{"compound": "a-InGaZnO4 (cooling rate 270 K/ps)", "system": "In atom (bonded to 6 O; 3.94 Å from the defect) at an O vacancy (charge +2; the missing O was bonded to 1 In, 1 Ga and 1 Zn; nearest metals Zn at 2.0 Å, In at 2.3 Å, Ga at 2.5 Å, Zn at 3.1 Å and In at 3.3 Å)", "method": "r²SCAN", "remark": "such values missed their lab check, which had only other elements; a learned potential made the glass", "¹¹⁵In NQCC (C_Q) [MHz]": 149, "asymmetry ηQ of the quadrupole coupling tensor": 0.23}
{"compound": "non-crystalline In–Ga–Zn oxide with [In]:[Ga]:[Zn] = 4:1:1", "system": "In atom (bonded to 5 O; 3.89 Å from the defect) at an O vacancy holding one H (charge +1; as H on metal; the missing O was bonded to 3 In and 1 Zn; nearest metals Zn at 1.9 Å, In at 2.1 Å, In at 2.2 Å, In at 2.4 Å and In at 3.6 Å)", "method": "r²SCAN", "remark": "such values missed their lab check, which had only other elements; a learned potential made the glass", "¹¹⁵In NQCC (C_Q) [MHz]": -168, "asymmetry ηQ of the quadrupole coupling tensor": 0.66}
{"compound": "amorphous In-Ga-Zn oxide (In:Ga:Zn = 3:1:1)", "system": "In atom (bonded to 6 O; 2.91 Å from the defect) at interstitial H (charge +1; as a hydroxyl; nearest metals In at 2.5 Å, Ga at 2.6 Å, In at 2.7 Å, In at 2.7 Å and In at 2.8 Å)", "method": "HSE06 on r²SCAN geometries", "remark": "such values missed their lab check, which had only other elements; a learned potential made the glass", "¹¹⁵In NQCC (C_Q) [MHz]": -284}
{"compound": "amorphous In-Zn oxide (In:Zn = 1:1)", "system": "In atom (neighbours O at 2.11, 2.16, 2.26, 2.30 and 2.38 Å; H at 1.86 Å; nearest metal Zn at 3.18 Å; 1.86 Å from the defect) at an O vacancy holding one H (charge +1; as H on metal; the missing O was bonded to 4 In; nearest metals In at 2.1 Å, In at 2.2 Å, In at 2.8 Å, Zn at 3.2 Å and In at 3.2 Å)", "method": "HSE06 on r²SCAN geometries", "remark": "such values missed their lab check, which had only other elements; a learned potential made the glass; includes a lasting rearrangement of the glass", "¹¹⁵In NQCC (C_Q) [MHz]": -259, "asymmetry ηQ of the quadrupole coupling tensor": 0.80}
{"compound": "non-crystalline In–Ga–Zn oxide with [In]:[Ga]:[Zn] = 5:1:3", "system": "In atom (bonded to 6 O at 2.18 to 2.31 Å), quenched, defect-free, sample ID 3", "method": "r²SCAN", "remark": "such values missed their lab check, which had only other elements; a learned potential made the glass", "¹¹⁵In NQCC (C_Q) [MHz]": -81, "asymmetry ηQ of the quadrupole coupling tensor": 0.30}
{"compound": "non-crystalline In–Ga–Zn oxide with [In]:[Ga]:[Zn] = 1:3:2", "system": "In atom (bonded to 6 O; 2.37 Å from the defect) at an O vacancy holding one H (charge +1; as H on metal; the missing O was bonded to 1 In and 3 Ga; nearest metals Ga at 1.6 Å, Ga at 2.3 Å, In at 2.4 Å, Ga at 2.5 Å and Ga at 3.1 Å)", "method": "LAK on r²SCAN geometries", "remark": "such values missed their lab check, which had only other elements; a learned potential made the glass; the sign means little, as η is near 1", "¹¹⁵In NQCC (C_Q) [MHz]": -154}
{"compound": "non-crystalline In–Ga–Zn oxide with [In]:[Ga]:[Zn] = 5:1:6", "system": "In atom (bonded to 5 O; 3.66 Å from the defect) at an O vacancy (charge +2; the missing O was bonded to 2 In and 2 Zn; nearest metals In at 2.5 Å, Zn at 2.6 Å, Zn at 2.6 Å, Zn at 2.6 Å and In at 2.7 Å)", "method": "LAK on r²SCAN geometries", "remark": "such values missed their lab check, which had only other elements; a learned potential made the glass", "¹¹⁵In NQCC (C_Q) [MHz]": 146}
{"compound": "non-crystalline In–Ga–Zn oxide with [In]:[Ga]:[Zn] = 4:2:3", "system": "In atom (bonded to 4 O; to 5 O without the defect; 2.57 Å from the defect) at an O vacancy (charge +2; the missing O was bonded to 4 In; nearest metals In at 2.3 Å, In at 2.3 Å, In at 2.6 Å, In at 2.6 Å and In at 3.3 Å)", "method": "r²SCAN", "remark": "such values missed their lab check, which had only other elements; a learned potential made the glass; the sign means little, as η is near 1", "¹¹⁵In NQCC (C_Q) [MHz]": 187, "asymmetry ηQ of the quadrupole coupling tensor": 0.94}
{"compound": "non-crystalline In–Ga–Zn oxide with [In]:[Ga]:[Zn] = 3:1:2", "system": "In atom (bonded to 5 O at 2.08 to 2.27 Å), quenched, defect-free, sample ID 7", "method": "HSE06 on r²SCAN geometries", "remark": "such values missed their lab check, which had only other elements; a learned potential made the glass", "¹¹⁵In NQCC (C_Q) [MHz]": -215}
{"compound": "non-crystalline In–Ga–Zn oxide with [In]:[Ga]:[Zn] = 1:2:1", "system": "In atom (with a share of the trapped electrons; neighbours O at 2.16, 2.16 and 2.17 Å; nearest metal Ga at 2.75 Å; 1.55 Å from the defect) at an O vacancy (charge 0; the missing O was bonded to 1 In and 2 Ga; nearest metals In at 1.6 Å, Ga at 1.7 Å, Ga at 2.1 Å, Ga at 3.5 Å and Ga at 3.7 Å)", "method": "r²SCAN", "remark": "such values missed their lab check, which had only other elements; a learned potential made the glass", "¹¹⁵In NQCC (C_Q) [MHz]": -380, "asymmetry ηQ of the quadrupole coupling tensor": 0.36}
{"compound": "amorphous oxide of In and Ga in the atomic ratio 3:1", "system": "In atom (bonded to 5 O at 2.02 to 2.34 Å), quenched, defect-free, sample ID 1", "method": "r²SCAN with semicore states", "remark": "such values missed their lab check, which had only other elements; a learned potential made the glass", "¹¹⁵In NQCC (C_Q) [MHz]": -189}
{"compound": "non-crystalline In–Ga–Zn oxide with [In]:[Ga]:[Zn] = 1:3:6", "system": "In atom (bonded to 5 O; to 6 O without the defect; 2.74 Å from the defect) at an O vacancy (charge 0; the missing O was bonded to 1 In, 2 Ga and 1 Zn; nearest metals Ga at 1.7 Å, Ga at 1.7 Å, Zn at 1.8 Å, In at 2.7 Å and Ga at 3.2 Å)", "method": "LAK on r²SCAN geometries", "remark": "such values missed their lab check, which had only other elements; a learned potential made the glass", "¹¹⁵In NQCC (C_Q) [MHz]": 272}
{"compound": "In2O3 with an amorphous structure", "system": "In atom (bonded to 5 O; 4.00 Å from the defect) at an O vacancy (charge +2; the missing O was bonded to 3 In; nearest metals In at 2.5 Å, In at 2.9 Å, In at 3.2 Å, In at 3.6 Å and In at 3.8 Å)", "method": "HSE06 on r²SCAN geometries", "remark": "such values missed their lab check, which had only other elements; a learned potential made the glass; includes a lasting rearrangement of the glass; the sign means little, as η is near 1", "¹¹⁵In NQCC (C_Q) [MHz]": 159}
{"compound": "amorphous In-Ga oxide (In:Ga = 1:1)", "system": "In atom (bonded to 5 O; to 6 O without the defect; 2.72 Å from the defect) at an O vacancy (charge 0; the missing O was bonded to 2 In and 1 Ga; nearest metals Ga at 1.5 Å, In at 1.7 Å, In at 2.7 Å, Ga at 3.1 Å and Ga at 3.2 Å)", "method": "r²SCAN", "remark": "such values missed their lab check, which had only other elements; a learned potential made the glass", "¹¹⁵In NQCC (C_Q) [MHz]": 336, "asymmetry ηQ of the quadrupole coupling tensor": 0.44}
{"compound": "amorphous In-Zn oxide (In:Zn = 5:1)", "system": "In atom (bonded to 6 O; 3.52 Å from the defect) at interstitial H (charge +1; as a hydroxyl; nearest metals In at 2.4 Å, Zn at 2.5 Å, In at 2.6 Å, Zn at 2.9 Å and In at 3.2 Å)", "method": "HSE06 on r²SCAN geometries", "remark": "such values missed their lab check, which had only other elements; a learned potential made the glass", "¹¹⁵In NQCC (C_Q) [MHz]": 274}
{"compound": "amorphous In-Ga-Zn oxide (In:Ga:Zn = 10:1:1)", "system": "In atom (bonded to 6 O; 3.97 Å from the defect) at an O vacancy holding two H (charge 0; as two H on metals; the missing O was bonded to 3 In and 1 Zn; nearest metals In at 2.1 Å, In at 2.2 Å, Zn at 2.3 Å, In at 3.1 Å and In at 3.2 Å)", "method": "LAK on r²SCAN geometries", "remark": "such values missed their lab check, which had only other elements; a learned potential made the glass", "¹¹⁵In NQCC (C_Q) [MHz]": 187}
{"compound": "amorphous In-Ga-Zn oxide (In:Ga:Zn = 2:1:1)", "system": "In atom (bonded to 5 O; 2.84 Å from the defect) at interstitial H (charge +1; as a hydroxyl; nearest metals Zn at 2.4 Å, In at 2.6 Å, Zn at 2.6 Å, Ga at 2.7 Å and In at 2.8 Å)", "method": "r²SCAN", "remark": "such values missed their lab check, which had only other elements; a learned potential made the glass; includes a lasting rearrangement of the glass", "¹¹⁵In NQCC (C_Q) [MHz]": -102, "asymmetry ηQ of the quadrupole coupling tensor": 0.63}
{"compound": "non-crystalline In–Ga–Zn oxide with [In]:[Ga]:[Zn] = 1:1:4", "system": "In atom (bonded to 5 O; 3.45 Å from the defect) at interstitial H (charge +1; as a hydroxyl; nearest metals Zn at 2.5 Å, Zn at 2.5 Å, Zn at 2.6 Å, Zn at 2.7 Å and Ga at 3.2 Å)", "method": "r²SCAN", "remark": "such values missed their lab check, which had only other elements; a learned potential made the glass", "¹¹⁵In NQCC (C_Q) [MHz]": -250, "asymmetry ηQ of the quadrupole coupling tensor": 0.81}
{"compound": "non-crystalline In–Ga–Zn oxide with [In]:[Ga]:[Zn] = 2:3:1", "system": "In atom (bonded to 6 O at 2.07 to 2.48 Å), quenched, defect-free, sample ID 2", "method": "r²SCAN with semicore states", "remark": "such values missed their lab check, which had only other elements; a learned potential made the glass; the sign means little, as η is near 1", "¹¹⁵In NQCC (C_Q) [MHz]": 254}
{"compound": "amorphous oxide of In and Zn in the atomic ratio 2:1", "system": "In atom (bonded to 5 O at 2.09 to 2.21 Å), quenched, defect-free, sample ID 2", "method": "LAK on r²SCAN geometries", "remark": "such values missed their lab check, which had only other elements; a learned potential made the glass", "¹¹⁵In NQCC (C_Q) [MHz]": 312}
{"compound": "amorphous oxide of In and Zn in the atomic ratio 1:5", "system": "In atom (bonded to 5 O; 3.78 Å from the defect) at an O vacancy (charge 0; the missing O was bonded to 4 Zn; nearest metals Zn at 1.7 Å, Zn at 1.9 Å, Zn at 2.1 Å, Zn at 2.8 Å and Zn at 2.9 Å)", "method": "LAK on r²SCAN geometries", "remark": "such values missed their lab check, which had only other elements; a learned potential made the glass; it may ionize in a larger cell", "¹¹⁵In NQCC (C_Q) [MHz]": -142}
{"compound": "non-crystalline In–Ga–Zn oxide with [In]:[Ga]:[Zn] = 1:1:2", "system": "In atom (bonded to 5 O at 2.07 to 2.22 Å), quenched, defect-free, sample ID 3", "method": "LAK on r²SCAN geometries", "remark": "such values missed their lab check, which had only other elements; a learned potential made the glass", "¹¹⁵In NQCC (C_Q) [MHz]": -166}